crystal; space group; system; functional; remark; result
HfZrO4; P-4m2; (001) plane strained biaxially by -3%; r²SCAN; -; "strain energy per atom 40.60 meV atom⁻¹; average in-plane normal stress (+ tensile, − compressive) -19.88 GPa"
BaCdAs2O7; P-1; (001) plane strained biaxially by +3%; GGA-PBEsol; -; "strain energy per atom 8.966 meV atom⁻¹; average in-plane normal stress (+ tensile, − compressive) 3.184 GPa"
GeC; P3m1; -4.5% biaxial strain in the (0001) plane, other dimensions held; GGA-PBEsol; -; "strain energy per atom 84.50 meV atom⁻¹; average in-plane normal stress (+ tensile, − compressive) -27.96 GPa"
BiSb3Se2Te4; -; two-dimensional crystal, +1% in-plane biaxial strain; GGA-PBE; -; "strain energy per atom 1.393 meV atom⁻¹; avg. in-plane σ2D (tension > 0) 0.728 N/m"
BaVO2S; Pmm2; under uniaxial strain of +0.75% in the [010] direction; GGA-PBE; doubtful; strain energy per atom 0.311 meV atom⁻¹
Bi3SbTe6; R3m; (001) plane strained biaxially by +0.5%; PET-OMat-S+D3(BJ) (machine-learned potential); -; "strain energy per atom 0.246 meV atom⁻¹; average in-plane normal stress (+ tensile, − compressive) 0.234 GPa"
Sc5In2N7; I4/mmm; +0.75% uniaxial strain along [001]; GGA-PBE; -; "strain energy per atom 0.463 meV atom⁻¹; σ (uniaxial, tension positive) 1.796 GPa"
Sc2AgGeN4; P-6m2; strained +0.75% in shear between [0001] and [11-20]; SevenNet-0 (machine-learned potential); -; "strain energy per atom 0.122 meV atom⁻¹; shear stress τ 0.387 GPa"
WCoPtNi; Pmmm; -0.8% biaxial strain in the (001) plane; MACE-MPA-0 (machine-learned potential); -; "strain energy per atom 2.219 meV atom⁻¹; average in-plane normal stress (+ tensile, − compressive) -3.429 GPa"
Ta2MoCo9; R-3m; +1.6% uniaxial strain along [0001]; EAM (force field); -; "strain energy per atom 2.420 meV atom⁻¹; σ (uniaxial, tension positive) 3.987 GPa"
Ga2NAs; P3m1; +2.4% biaxial strain in (0001), no Poisson relaxation; GGA-PBEsol; -; "strain energy per atom 12.24 meV atom⁻¹; average in-plane normal stress (+ tensile, − compressive) 4.712 GPa"
Rb3NaMg4F12; Im-3m; (111) plane strained biaxially by +2.25%; GGA-PBE; -; "strain energy per atom 5.414 meV atom⁻¹; average in-plane normal stress (+ tensile, − compressive) 2.888 GPa"
β-quartz SiO2; -; (0001) plane strained biaxially by +0.8%; GGA-PBEsol; -; "strain energy per atom 0.709 meV atom⁻¹; average in-plane normal stress (+ tensile, − compressive) 1.145 GPa"
tetragonal NaNbO3; P4/mbm; +2% biaxial strain in (110), no Poisson relaxation; CHGNet 0.3.0 (machine-learned potential); -; "strain energy per atom 11.46 meV atom⁻¹; average in-plane normal stress (+ tensile, − compressive) 7.202 GPa"
Ge3Si; R3m; -2.4% biaxial strain in the (11-20) plane; GFN1-xTB (tight binding); -; "strain energy per atom 12.01 meV atom⁻¹; average in-plane normal stress (+ tensile, − compressive) -3.300 GPa"
InAl2N3; P3m1; -3% biaxial strain in the (0001) plane; GGA-PBEsol; -; "strain energy per atom 27.28 meV atom⁻¹; average in-plane normal stress (+ tensile, − compressive) -12.47 GPa"
NaAgCl2; P-3m1; -2.25% biaxial strain in (0001), no Poisson relaxation; GGA-PBEsol; -; "strain energy per atom 6.510 meV atom⁻¹; average in-plane normal stress (+ tensile, − compressive) -2.072 GPa"
PdAuSn8; C222; +1.6% biaxial strain in (010), no Poisson relaxation; GGA-PBEsol; doubtful; strain energy per atom 4.974 meV atom⁻¹
ZnSnN2; R3m; +2.25% biaxial strain in (11-20), no Poisson relaxation; SevenNet-0 (machine-learned potential); -; "strain energy per atom 12.74 meV atom⁻¹; average in-plane normal stress (+ tensile, − compressive) 6.085 GPa"
GaAl4P5; Imm2; under uniaxial strain of +1% in the [010] direction, other dimensions fixed; GFN1-xTB (tight binding); -; "strain energy per atom 0.832 meV atom⁻¹; σ (uniaxial, tension positive) 1.225 GPa"
ZrS2; -; sheet, -1% biaxial strain in its plane; MACE-MPA-0 (machine-learned potential); -; "strain energy per atom 2.266 meV atom⁻¹; avg. in-plane σ2D (tension > 0) -0.957 N/m"
quartz-type AlAsO4; -; under uniaxial strain of +1.6% in the [0001] direction, other dimensions fixed; GGA-PBE; -; "strain energy per atom 0.798 meV atom⁻¹; σ (uniaxial, tension positive) 1.254 GPa"
CdPTe3; C2/m; (001) plane strained biaxially by -1.5%; PBE+D3(BJ); -; "strain energy per atom 3.453 meV atom⁻¹; average in-plane normal stress (+ tensile, − compressive) -1.186 GPa"
InGaScAlO6; R3; +3% uniaxial strain along [0001], other dimensions held; MACE-MPA-0 (machine-learned potential); -; "strain energy per atom 8.251 meV atom⁻¹; σ (uniaxial, tension positive) 8.030 GPa"
CoNi3Si8; R-3m; +3.38% shear strain between [1-100] and [11-20]; GFN1-xTB (tight binding); -; "strain energy per atom 1.202 meV atom⁻¹; shear stress τ 0.704 GPa"
2H-CuInO2; -; under uniaxial strain of +3% in the [0001] direction; GGA-PBEsol; -; "strain energy per atom 9.243 meV atom⁻¹; σ (uniaxial, tension positive) 7.465 GPa"
AuCu2Sn; Amm2; (001) plane strained biaxially by +1%; PET-OMat-S (machine-learned potential); -; "strain energy per atom 0.666 meV atom⁻¹; average in-plane normal stress (+ tensile, − compressive) 0.597 GPa"
In5Ga3P3Sb5; Pm; +2.4% biaxial strain in the (100) plane, other dimensions held; PET-OMAD-S (machine-learned potential); -; "strain energy per atom 11.42 meV atom⁻¹; average in-plane normal stress (+ tensile, − compressive) 2.518 GPa"
PtPdNi2Ge4; Pm; (001) plane strained biaxially by +2%; SevenNet-l3i5 (machine-learned potential); -; "strain energy per atom 4.511 meV atom⁻¹; average in-plane normal stress (+ tensile, − compressive) 2.339 GPa"
Fe2OF3; Cmcm; (001) plane strained biaxially by +1%; PET-OMat-S (machine-learned potential); not the ground state; "strain energy per atom 1.144 meV atom⁻¹; average in-plane normal stress (+ tensile, − compressive) 1.488 GPa"
Mn2PdZn; P4/mmm; +1% biaxial strain in the (001) plane; PET-OMat-S (machine-learned potential); -; "strain energy per atom 0.917 meV atom⁻¹; average in-plane normal stress (+ tensile, − compressive) 1.004 GPa"
Fe3RhN; Pm-3m; (111) plane strained biaxially by +1.6%; MACE-MPA-0 (machine-learned potential); -; "strain energy per atom 5.092 meV atom⁻¹; average in-plane normal stress (+ tensile, − compressive) 4.416 GPa"